Computed values

| Crystal | Symmetry | System | Theory | Remark | Result |
|---|---|---|---|---|---|
| CaPdIn2 | Cmcm | gap: HSE06 | an index that was given by hand | with an index that was given by hand | mask ΔBF between two pitches 15.9 nm; thickness for OD 3 at 193 nm 74 nm; dense-line contrast of the mask 94.3 %; thin-film refractive index (n) at λ = 193 nm 0.84; k_film(193 nm) 1.54 |
| Ba8In8O19 | Cm | - | BSE on r²SCAN | - | O K-edge XLD 2.29 Mb; BSE depth of the lowest-energy O K-edge XAS peak below the CBM -2.5 eV |
| (001)-oriented PbZrO4 surface | I4_1/a | - | DFT-r2SCAN | - | surface energy per unit area 1.01 J/m2 |
| Hg3GeO4 | P1 | gap: HSE06, wavelength: 589, thickness: 500 | r²SCAN with independent particles and HSE06's gap, at long wavelengths | - | zero-frequency IPA refractive index n(0) 2.11; independent-particle birefringence Δn in the long-wavelength limit 0.412 |
| (31-2)-oriented Ti3Nb2C4 surface | C2/m | - | DFT-r2SCAN | - | electron work function 3.99 eV |
| Er3GaS6 | Cmc2_1 | - | r²SCAN+rVV10 | - | compression modulus 76 GPa |
| AgCu2NbSe4 | P-42m | - | r²SCAN+rVV10 | - | compression modulus 35 GPa |
| (10-10)-oriented ScTaN2 surface | P6_3/mmc | - | DFT-r2SCAN | - | surface energy per unit area 2.42 J/m2 |